Computed values

According to WC, Mg2SeTe [R3m] (remark: doubtful: it includes the strain energy of another functional's geometry) has an E − E(P3m1) of 4.71 meV/atom.
At the r2SCAN meta-GGA level, Zn2SeTe [R3m] shows an E − E(P3m1) of -5.00 meV/atom.
At the GGA-PBEsol level, CuPt-ordered InGaAs2 [R3m] shows an E − E(P3m1) of -9.86 meV/atom.
At the MS0 level, ZnHfN<sub>2</sub> [I-42d] shows an E − E(P3m1) of 61.18 meV/atom.